Calculated properties

a-Si₃N₄ with an areal density of 4.3 per nm² for NH₂ and 4.3 per nm² for NH, reaction N-H* + EtI → N-C2H5* + HI (EtI = iodoethane), 1.16 nm² of surface per supercell / ωB97M-V//r2SCAN+rVV10 (remark: r2SCAN+rVV10 missed its lab check on barriers; its edge-sharing tetrahedra may be unusually reactive; one patch of a glass that a learned potential made; the slab has a lower form) / activation energy from the adsorbed state: 1.48 eV / transition-state level, with the zero of energy at the separated reactants: 0.85 eV